DFT results

crystal, space group, functional, mean bond length between the Ru site and its 9 nearest neighbours [angstrom]
Zr₂RuGe, P2₁/m, r²SCAN, 2.776